formula	symmetry	system	theory	remark	substitution energy [eV]
rhombohedral KZn2BO3Br2	R32	point defect As(O), substituted fraction x = 1/12	LDA	doubtful: it includes the strain energy of another functional's geometry	6.18
tetragonal CaPtGa$_{5}$	P4/mmm, No. 123	Cd$_{Ga}$ (12-fold site), 1 out of 20	HSE06	doubtful: it includes the strain energy of another functional's geometry	0.14
monoclinic Ba$_{2}$SrCa	Cm, No. 8	Zr$_{Ca}$, 1 out of 9	PBEsol	doubtful: a missing or small moment may come from starting with too little spin, or none	2.34
rock-salt scandium monosulphide	Fm$\bar{3}$m, No. 225	Mg$_{Sc}$, 1 out of 16	HSE06	-	0.97
InGaAl3N5	Cm	Si substituting for Al (site 2 of 3), 1 in 9	r2SCAN	-	2.17
Ba5GaSi2	Fmmm	K substituting for Ba (13-fold site), 1 in 20	HSE06	-	0.99
TaNi5	Cmmm	Hf substituting for Ta, 1 in 6	HSE06	doubtful: it includes the strain energy of another functional's geometry	-0.44
triclinic SnGe$_{2}$Si$_{4}$	P1, No. 1	Sb$_{Sn}$ (next to 1 Ge, 1 Si and 2 Sn), 1 out of 4	mBEEF	doubtful: it includes the strain energy of another functional's geometry	0.54
orthorhombic Sr$_{5}$Ag$_{2}$In	Fmmm, No. 69	La$_{Sr}$ (9-fold site), 1 out of 20	HSE06	-	0.28
alpha′-Ag$_{3}$In	Pm$\bar{3}$m, No. 221	Li$_{In}$, 1 out of 8	r²SCAN+rVV10+SOC	doubtful	-0.44
tetragonal TaPt	P4/nmm, No. 129	Co$_{Pt}$, 1 out of 16	r2SCAN	-	1.48
CaPd6Sn6	C2/m	In substituting for Sn (site 2 of 3), 1 in 12	r²SCAN+SOC	doubtful: it includes the strain energy of another functional's geometry	-0.27